Calculations on Ru-99 Mossbauer data on NbRuPdPt intermetallic (Pmmm, no. 47) with r²SCAN yield a δ_IS (Ru, rel. to Ru metal) of -0.23 mm/s, an e²qQ for Ru of -0.30 mm/s, a principal component of the electric field gradient at the ruthenium site of -3.87 ×10²¹ V/m² and a η_Q(Ru) of 0.60.
Calculations on Ru-99 Mossbauer data on strontium ruthenium palladium nitride (Sr₂RuPdN) (P4/mmm, no. 123) with r²SCAN yield a δ_IS (Ru, rel. to Ru metal) of 0.04 mm/s, an e²qQ for Ru of -1.73 mm/s, a principal component of the electric field gradient at the ruthenium site of -22.3 ×10²¹ V/m² and a η_Q(Ru) of 0.00.
Calculations on Ru-99 Mossbauer data on Ta₆Fe₅Ru intermetallic (Cmmm, no. 65) with r²SCAN yield a δ_IS (Ru, rel. to Ru metal) of 0.26 mm/s, an e²qQ for Ru of -0.12 mm/s, a principal component of the electric field gradient at the ruthenium site of -1.49 ×10²¹ V/m² and a η_Q(Ru) of 0.57.
With r²SCAN, we obtain for the 99Ru Mössbauer spectrum of NiRuF5 (C2/c) a δ_IS (Ru, rel. to Ru metal) of -0.79 mm/s, an e²qQ for Ru of -0.97 mm/s, a principal component of the electric field gradient at the ruthenium site of -12.6 ×10²¹ V/m² and a η_Q(Ru) of 0.39.
Calculations on the 99Ru Mössbauer spectrum of CaCu3Ga2Ru2O12 (Pn-3) with r²SCAN yield a δ_IS (Ru, rel. to Ru metal) of -0.01 mm/s, an e²qQ for Ru of -0.02 mm/s, a principal component of the electric field gradient at the ruthenium site of -0.22 ×10²¹ V/m² and a η_Q(Ru) of 0.00.
With r²SCAN, we obtain for the 99Ru Mössbauer spectrum of ZrVRu2 (Fm-3m) a δ_IS (Ru, rel. to Ru metal) of -0.04 mm/s, an e²qQ for Ru of -0.17 mm/s, a principal component of the electric field gradient at the ruthenium site of -2.22 ×10²¹ V/m² and a η_Q(Ru) of 0.14.
Calculations on Ru-99 Mossbauer data on IrRuZnBa₃O₉ (P3̄m1, no. 164) with r²SCAN yield a δ_IS (Ru, rel. to Ru metal) of 0.00 mm/s, an e²qQ for Ru of -0.06 mm/s, a principal component of the electric field gradient at the ruthenium site of -0.73 ×10²¹ V/m² and a η_Q(Ru) of 0.45.
Calculations on Ru-99 Mossbauer data on radium cerium ruthenium oxide (Ra₂CeRuO₆) (Fm3̄m, no. 225) with r²SCAN yield a δ_IS (Ru, rel. to Ru metal) of -0.23 mm/s, an e²qQ for Ru of -1.19 mm/s, a principal component of the electric field gradient at the ruthenium site of -15.3 ×10²¹ V/m² and a η_Q(Ru) of 0.00.
Calculations on Ru-99 Mossbauer data on VNiRuPt intermetallic (Pmmm, no. 47) with r²SCAN yield a δ_IS (Ru, rel. to Ru metal) of -0.10 mm/s, an e²qQ for Ru of -0.42 mm/s, a principal component of the electric field gradient at the ruthenium site of -5.37 ×10²¹ V/m² and a η_Q(Ru) of 0.79.
With r²SCAN, we obtain for Ru-99 Mossbauer data on strontium iron ruthenium oxide (Sr₆FeRu₂O₁₂) (C2/m, no. 12) a δ_IS (Ru, rel. to Ru metal) of -0.10 mm/s, an e²qQ for Ru of 0.27 mm/s, a principal component of the electric field gradient at the ruthenium site of 3.45 ×10²¹ V/m² and a η_Q(Ru) of 0.09.
Calculations on Ru-99 Mossbauer data on Sc₃Ru₂PtGa₃ intermetallic (P6̄2m, no. 189) with r²SCAN yield a δ_IS (Ru, rel. to Ru metal) of -0.06 mm/s, an e²qQ for Ru of 0.44 mm/s, a principal component of the electric field gradient at the ruthenium site of 5.74 ×10²¹ V/m² and a η_Q(Ru) of 0.00.
With r²SCAN, we obtain for Ru-99 Mossbauer data on lutetium ruthenium silicide (LuRu₂Si₂) (I4/mmm, no. 139) a δ_IS (Ru, rel. to Ru metal) of -0.29 mm/s, an e²qQ for Ru of 0.49 mm/s, a principal component of the electric field gradient at the ruthenium site of 6.29 ×10²¹ V/m² and a η_Q(Ru) of 0.00.
Calculations on Ru-99 Mossbauer data on Ru₂NbSn intermetallic (I4/mmm, no. 139) with r²SCAN yield a δ_IS (Ru, rel. to Ru metal) of -0.44 mm/s, an e²qQ for Ru of 0.12 mm/s, a principal component of the electric field gradient at the ruthenium site of 1.51 ×10²¹ V/m² and a η_Q(Ru) of 0.00.
Calculations on Ru-99 Mossbauer data on rubidium potassium ruthenium oxide (Rb₃KRu₂O₈) (P3̄m1, no. 164) with r²SCAN yield a δ_IS (Ru, rel. to Ru metal) of 0.46 mm/s, an e²qQ for Ru of 0.06 mm/s, a principal component of the electric field gradient at the ruthenium site of 0.80 ×10²¹ V/m² and a η_Q(Ru) of 0.01.
With r²SCAN, we obtain for Ru-99 Mossbauer data on lithium strontium ruthenium oxide (LiSr₃RuO₆) (R3̄c, no. 167) a δ_IS (Ru, rel. to Ru metal) of 0.09 mm/s, an e²qQ for Ru of -0.07 mm/s, a principal component of the electric field gradient at the ruthenium site of -0.95 ×10²¹ V/m² and a η_Q(Ru) of 0.00.
With r²SCAN, we obtain for Ru-99 Mossbauer data on plutonium ruthenium gallium hydride (PuRuGaH₂) (Cmcm, no. 63) a δ_IS (Ru, rel. to Ru metal) of -0.38 mm/s, an e²qQ for Ru of 0.60 mm/s, a principal component of the electric field gradient at the ruthenium site of 7.75 ×10²¹ V/m² and a η_Q(Ru) of 0.85.
Calculations on the 99Ru Mössbauer spectrum of HfRuIrZn (F-43m) with r²SCAN yield a δ_IS (Ru, rel. to Ru metal) of -0.45 mm/s and an e²qQ for Ru of 0.00 mm/s.
Calculations on the 99Ru Mössbauer spectrum of Sc4RuPt3 (I4/mmm) with r²SCAN yield a δ_IS (Ru, rel. to Ru metal) of -0.20 mm/s, an e²qQ for Ru of 0.01 mm/s, a principal component of the electric field gradient at the ruthenium site of 0.098 ×10²¹ V/m² and a η_Q(Ru) of 0.00.
Calculations on Ru-99 Mossbauer data on VWRu intermetallic (P4/nmm, no. 129) with r²SCAN yield a δ_IS (Ru, rel. to Ru metal) of -0.05 mm/s, an e²qQ for Ru of -0.09 mm/s, a principal component of the electric field gradient at the ruthenium site of -1.11 ×10²¹ V/m² and a η_Q(Ru) of 0.00.
Calculations on Ru-99 Mossbauer data on MoRuRhPt intermetallic (Pmmm, no. 47) with r²SCAN yield a δ_IS (Ru, rel. to Ru metal) of -0.14 mm/s, an e²qQ for Ru of -0.10 mm/s, a principal component of the electric field gradient at the ruthenium site of -1.31 ×10²¹ V/m² and a η_Q(Ru) of 0.42.
With r²SCAN, we obtain for the 99Ru Mössbauer spectrum of Ru2Rh4Pt3 (C2/m) a δ_IS (Ru, rel. to Ru metal) of -0.14 mm/s, an e²qQ for Ru of 0.09 mm/s, a principal component of the electric field gradient at the ruthenium site of 1.21 ×10²¹ V/m² and a η_Q(Ru) of 0.51.
Calculations on Ru-99 Mossbauer data on RuCuAl₂ intermetallic (P4/mmm, no. 123) with r²SCAN yield a δ_IS (Ru, rel. to Ru metal) of -0.40 mm/s, an e²qQ for Ru of 0.29 mm/s, a principal component of the electric field gradient at the ruthenium site of 3.73 ×10²¹ V/m² and a η_Q(Ru) of 0.00.
Calculations on Ru-99 Mossbauer data on RuPt₂ intermetallic (I4/mmm, no. 139) with r²SCAN yield a δ_IS (Ru, rel. to Ru metal) of -0.26 mm/s, an e²qQ for Ru of -0.06 mm/s, a principal component of the electric field gradient at the ruthenium site of -0.78 ×10²¹ V/m² and a η_Q(Ru) of 0.00.
With r²SCAN, we obtain for the 99Ru Mössbauer spectrum of Ti2Nb6Ru (C2/m) a δ_IS (Ru, rel. to Ru metal) of 0.08 mm/s, an e²qQ for Ru of 0.46 mm/s, a principal component of the electric field gradient at the ruthenium site of 5.93 ×10²¹ V/m² and a η_Q(Ru) of 0.73.